{"formula": "InGaZnO4 (amorphous, quench rate = 3 K/ps)", "case": "In atom (bonded to 5 O; 3.82 Å from the defect) at an O vacancy (charge 0; the missing O was bonded to 1 In, 1 Ga and 2 Zn; nearest metals Ga at 1.5 Å, Zn at 1.5 Å, In at 2.2 Å, Zn at 2.5 Å and Zn at 3.6 Å)", "xc": "r2SCAN", "remark": "such values missed their lab check, which had only other elements; a learned potential made the glass", "QCC C_Q for In-115 [MHz]": -110, "quadrupolar asymmetry parameter ηQ": 0.87}